Computed values

Crystal  Space group  System  Theory  Remark  CBM effective mass [m_e]  measured
MgZnSn2O6  R3  +1.2% biaxial strain in the (0001) plane  PBE+D3  -  0.21  -
ordered Sn<sub>0.25</sub>Ge<sub>0.75</sub>Se  Pm  -  DFT (LDA)  -  0.21  -
KLaHf2O6  Pmm2  -  DFT-r2SCAN  doubtful  0.73  -
Ge<sub>2</sub>SbScSe<sub>5</sub>  -  sheet, in-plane ε<sub>xx</sub> = ε<sub>yy</sub> = -1%  DFT-PBEsol  doubtful  0.28  -
GeSi<sub>2</sub>  I-4m2  -2% axial strain in the [001] direction  GLLB-SC  -  0.28  -
MgO  Fm-3m  +2.4% biaxial (001) strain at constant perpendicular cell length  DFT-PBE  -  0.33  -
KSrZrNbO<sub>6</sub>  F-43m  -  LAK  -  0.54  -
K2CuAsCl6  Fm-3m  -  DFT-PBEsol  -  0.34  -
ordered CdW<sub>0.5</sub>Mo<sub>0.5</sub>O<sub>4</sub>  P2  -2.4% axial strain in the [001] direction  PBE+rVV10L  -  1.82  -
In4Te2SeS  P3m1  -1.5% biaxial strain in the (0001) plane  PBE+D3(BJ)  -  0.07  -
ordered PbZr<sub>0.5</sub>Ti<sub>0.5</sub>O<sub>3</sub>  I4mm  (001) in-plane biaxial strain of +2%  SCAN  doubtful  0.94  -
rock-salt AgBr  -  -  AM05  -  0.20  electron mass = 0.29 m_e (weighted average over directions)
La<sub>2</sub>Lu<sub>2</sub>N<sub>3</sub>F<sub>3</sub>  Pm  (001) in-plane biaxial strain of -2%  DFT-PBEsol  -  0.73  -
K5Cl4I  R-3m  -  DFT-PBEsol  -  0.42  -
GaAl2As3  Imm2  at 4.5 GPa  DFT-PBEsol  doubtful  0.31  -
ordered CdSe<sub>0.2</sub>Te<sub>0.8</sub>  R3m  (0001) in-plane biaxial strain of -2.4%  optB88-vdW  -  0.05  -